We ran r²SCAN on In2GaP3 (Imm2) (-0.8% uniaxial strain along [001]) and found that its lowest optical phonon at the zone centre (negative if imaginary) is 71.32 cm⁻¹.
When orthorhombic GeTe is calculated with LDA (remark: doubtful: it includes the strain energy of another functional's geometry), the energy relative to the rocksalt structure is 7.42 meV/atom.